Calculated properties

antifluorite Li₂Te, -4.5% uniaxial strain along [001], other dimensions held | DFT (PBEsol) | low-frequency dielectric constant: 8.0